First-principles data

With r²SCAN+SOC, we obtain for triclinic Zn2SnSiBiAs3 [P1] an E_form of -0.13 eV per atom.
Calculations on CdHgC4N4Se3S [P1] with PBEsol (remark: without LO-TO splitting) yield an ω_max(Γ) of 2156 cm^-1.
With LDA, we obtain for Sn2PbSi [I-42d] an E_form of 0.15 eV per atom.
With HSE06, we obtain for Sc2SeS2 [Pm] a computed band gap E_g of 2.13 eV.